First-principles data

B3LYP-D4/C-PCM with no outer waters predicts that [VOF3(OH)(H2O)]- (solvent: water) (distorted octahedron, spin multiplicity 1) has a min. bond length (V-F) of 1.843 Å, a longest V–F bond of 1.852 Å, a d(V–O_oxo) of 1.578 Å, a V–OH distance of 1.822 Å and a V–Ow bond distance of 2.544 Å.
B3LYP-D4/C-PCM with no outer waters gives the VO2F2(OH)²⁻ ion in water solution (trigonal-bipyramidal geometry, singlet state) a min. bond length (V-F) of 1.902 Å, a longest V–F bond of 1.932 Å, a d(V–O_oxo) of 1.641 Å and a V–OH distance of 1.929 Å.